Simulation summary

DFT-r2SCAN predicts that a (101)-oriented film of Au-In compound Au2In (roughly 9 Å in thickness, outermost In sites occupied by Bi) has an electron work function of 4.0 eV. DFT-PBEsol gives the (110) surface of Nb3Rh in Fm-3m (4.5 Å film) an electron work function of 4.4 eV. PBEsol+SOC predicts that a (101) slab of barium iridium boride (BaIr2B2) in I4/mmm (film thickness 7.4 Å) has an electron work function of 4.2 eV. DFT (LDA) predicts that a (0001) slab of Pt-Ag compound Pt8Ag in P-31m (film thickness 20.4 Å) has an electron work function of 6.0 eV. DFT-r2SCAN gives a (001) slab of Nb4SbSe8 in F-43m (film thickness 5.3 Å) an electron work function of 5.0 eV. DFT-r2SCAN predicts that a (110) slab of Ti-Mo-Rh compound Ti2Mo2Rh in I4/mmm (film thickness 4.4 Å) has an electron work function of 4.3 eV. DFT-PBEsol predicts that the (11-20) surface of Ti3CoS6 in R-3 (11.5 Å film) has an electron work function of 5.4 eV. DFT-PBEsol gives a (101) slab of Ca-Zr-Zn compound CaZr4Zn5 in P4/mmm (film thickness 6.6 Å) an electron work function of 3.8 eV. DFT-HSE06 gives the (001) surface of Mg3WN3 in Cmcm (8.9 Å film) an electron work function of 3.2 eV. DFT-r2SCAN predicts that the (11-20) surface of MoGeO2 in R-3m (5.6 Å film) has an electron work function of 4.3 eV. DFT (LDA) predicts that a (001) slab of chromium tin sulfide (Cr4SnS8) in F-43m (film thickness 5.0 Å) has an electron work function of 5.2 eV. WC predicts that a (001) film of Ag4Cu (about 9 Å thick ({111} on the underlying cubic axes), with Li for the outermost Ag) has an electron work function of 3.2 eV. DFT-r2SCAN predicts that a (110) slab of Sc-Hf-Cu-Ga compound ScHfCuGa in F-43m (film thickness 6.9 Å) has an electron work function of 4.0 eV. DFT-HSE06 gives a (001) slab of lanthanum zirconium arsenide (LaZrAs) in P4/nmm (film thickness 8.2 Å) an electron work function of 2.5 eV. HSE12s gives a (11-20) slab of Ca-Mg-In compound Ca2MgIn6 in P-3m1 (film thickness 9.6 Å) an electron work function of 3.9 eV. DFT-HSE06 predicts that the (110) surface of Co3CuAl4 in P2/m (4.6 Å film) (remark: doubtful) has an electron work function of 4.5 eV. DFT-r2SCAN gives the (100) surface of OsTe2 in Pnnm (5.3 Å film) an electron work function of 4.8 eV. HSE06+D3(BJ) predicts that a sheet of NbF4 in I4/mmm (1 layer) has an electron work function of 5.6 eV. rev-vdW-DF2 predicts that a (110) slab of lanthanum rhodium germanide (LaRhGe) in I4_1md (film thickness 4.6 Å) has an electron work function of 3.2 eV. v2-sregTM predicts that a (100)-oriented film of Ti-Pt compound TiPt3 (approximately 8 Å thick) has an electron work function of 4.9 eV. DFT-HSE06 predicts that the (010) surface of Cu4ZnAl in C2/m (5.2 Å film) has an electron work function of 4.2 eV. DFT (LDA) gives a (100) slab of strontium palladium zinc germanide (SrPdZnGe2) in I-4m2 (film thickness 6.4 Å) an electron work function of 4.0 eV. DFT-r2SCAN gives a (11-20) slab of cesium platinum fluoride (CsPtF6) in R-3m (film thickness 4.0 Å) an electron work function of 8.1 eV. DFT-PBEsol gives a (010) slab of Ba6PN2 in C2/m (film thickness 6.2 Å) an electron work function of 2.4 eV.